DFT results

Q: What does HSE06 ΔSCF on r2SCAN geometries give for an Al–vacancy defect pair (Al_Zn–Vac_Zn) in zinc-blende ZnS (charge -1, atom: Al with 4 S at 2.21 to 2.30 Å, part of the defect) (remark: such values missed their lab check, which had only other elements)?
A: The Al 2p binding energy minus that of aluminum substituting for zinc in charge state +1 is -0.94 eV.

Q: What does PBEsol ΔSCF on HSE06 geometries give for an Al atom (bonded to 1 F at 1.74 Å and 4 O at 1.82 to 1.89 Å; bonded to the added F; 2.4 Å into the amorphous Al2O3 from the interface) at an As dangling bond (backed by two Ga and one In) with added F (charge 0; 0.3 Å into the amorphous Al2O3 from the interface) in a stack of Al2O3-on-In0.5Ga0.5As heterostructure with (110) substrate orientation (remark: atoms' shifts narrowly missed their lab check; one small model of the interface; the alloy is an ordered stand-in; the passivant doesn't stay bonded at the defect; the defect has rebonded away from its first site; the frozen core made Al's shifts 12% off in test molecules)?
A: The Al 2p core-level shift (CLS) referenced to the same atom in the defect-free cell is -0.40 eV, the initial-state part of the defect-induced Al 2p BE shift (same atom, with vs. without the defect) is -0.76 eV and the ΔEB^final(Al 2p), screening term only, vs. the same atom without the defect is 0.36 eV.

Q: What does r2SCAN ΔSCF on HSE06 geometries give for an Al atom (bonded to 5 O at 1.82 to 2.06 Å; 2.3 Å from the defect's centre; 5.5 Å into the amorphous Al2O3 from the other interface) at an O vacancy (charge +2; 4.2 Å into the amorphous Al2O3 from the interface) in a stack of amorphous Al2O3 on amorphous In3GaZn2O8 (remark: atoms' shifts narrowly missed their lab check; one small model of the interface; includes a wider rearrangement of the stack; an unsure alignment; the frozen core made Al's shifts 12% off in test molecules)?
A: The Al 2p binding energy shift relative to the average inside the defect-free amorphous Al2O3 is 0.93 eV.

Q: What does PBEsol ΔSCF on r2SCAN geometries give for a N–N defect pair (N_O–N_O) in rhombohedral lanthanum aluminium oxide (charge 0, atom: Al with 4 O at 1.81 to 1.97 Å and 2 N at 1.86 to 1.89 Å, 1.9 Å from the defect) (remark: such values missed their lab check, which had only other elements)?
A: The change in aluminum 2p binding energy from its perfect-crystal value is -0.76 eV.